Simulation summary

We ran optB88-vdW on a neutral native zinc interstitial in Cd₅ZnS₂Te₄ (Pm, #6) (24-atom supercell, referenced to the pure elements) (remark: doubtful: it includes the strain energy of another functional's geometry) and found that its formation energy is 1.8 eV.
We ran rVV10 on neutral antisite hafnium on the zirconium sublattice (next to 6 Bi, 2 Hf and 2 Zr) in ordered Hf₀.₂₅Zr₀.₇₅Bi (Pmmn, #59) (32-atom supercell, referenced to the pure elements) (remark: doubtful: it includes the strain energy of another functional's geometry) and found that its formation energy is 0.4 eV.
When a neutral Fe vacancy in MgFeIr2 (Fm-3m) (32-atom cell, from the pure elements) is calculated with HSE06 (remark: doubtful: it includes the strain energy of another functional's geometry), the formation energy is 4.7 eV.
When a neutral Ni vacancy (next to 6 Fe, 4 Ni and 2 Si) in Fe5Ni6Si (C2/m) (24-atom cell, from the pure elements) is calculated with r²SCAN, the formation energy is 1.7 eV.
When a neutral vacant gallium site in calcium gallium iodide (CaGaI₃) (C2/m, #12) (30-atom supercell, referenced to the pure elements) is calculated with r²SCAN, the formation energy is 0.8 eV.
When a neutral vacant manganese site in MnGaAl intermetallic (P4₂/mmc, #131) (24-atom supercell, referenced to the pure elements) is calculated with r²SCAN, the formation energy is 1.5 eV.
We ran r²SCAN on a neutral vacant cobalt site (site 2 of 3) in iron cobalt boride (FeCo₃B₄) (Pm, #6) (32-atom supercell, referenced to the pure elements) and found that its formation energy is 1.5 eV.
When a neutral vacant indium site (site 2 of 4) in In₄N₃P (P3m1, #156) (32-atom supercell, referenced to the pure elements) is calculated with r2SCAN+SOC, the formation energy is 5.3 eV.